We ran optB88-vdW on an atomically thin sheet of rhombohedral MnO8Pt3 (R-3m) (2 ML) (remark: not the ground state) and found that its calculated band gap is 0.86 eV.

When monoclinic Hf3O11Sr4Ti (Pm) is calculated with HSE06 (remark: doubtful: it includes the strain energy of another functional's geometry), the energy of mixing from Sr4Ti4O11 and Sr4Hf4O11 in the Pmm2 structure is 4.315 meV/atom.